## Ga$_{9}$In$_{2}$Zn (space group P4/mmm)
DFT-r2SCAN results
colour CIELAB (L*): 94
colour CIELAB (a*): 0.00
colour CIELAB (b*): -1
colour CIELAB (C*): 1

## Pu$_{2}$ON (space group R$\bar{3}$m)
DFT-r2SCAN results
calculated band gap: 0.00 eV